DFT results

orthorhombic B4N3P (Imm2) | rVV10 | E_form -0.72 eV per atom
monoclinic Bi2Cd2GeP2Si (C2) | BEEF-vdW | E_form 0.10 eV per atom
tetragonal Mg4S2SeTe (I-42m) | r2SCAN | E_form -1.43 eV per atom
Sr2CoAuN (P4/mmm) | PET-OMat-S (machine-learned potential) | E_form -0.62 eV per atom
tetragonal PdRuZr4 (P4/mmm) | revTPSS | E_form -0.44 eV per atom
hexagonal Mg2O3Zn (P-6m2) | PBEsol | E_form -2.32 eV per atom
cubic CuGaHf2 (Fm-3m) | PBEsol | E_form -0.30 eV per atom
Al4S4TeSe (Cm) | r2SCAN (remark: doubtful: it includes the strain energy of another functional's geometry) | E_form -1.03 eV per atom
cubic AuInMg (F-43m) | MS2 | E_form -0.42 eV per atom
tetragonal As4BeSiSnZn (I-4) | r2SCAN | E_form -0.25 eV per atom
monoclinic MoRu2Si4Ti (Pm) | SG4 (remark: doubtful: it includes the strain energy of another functional's geometry) | E_form -0.56 eV per atom
rhombohedral CuOSSc (R-3m) | HSE06 (remark: doubtful: it includes the strain energy of another functional's geometry) | E_form -2.10 eV per atom
orthorhombic Al3Ti2 (Fdd2) | HSE06 (remark: doubtful: it includes the strain energy of another functional's geometry) | E_form -0.42 eV per atom
rhombohedral NiRu3Sc2 (R-3m) | PET-OMat-S (machine-learned potential) | E_form -0.40 eV per atom
orthorhombic AgBF4 (Cmcm) | r2SCAN+D3(BJ)-ATM | E_form -2.50 eV per atom
cubic CuNiRhSi (F-43m) | RPA@r2SCAN | E_form -0.38 eV per atom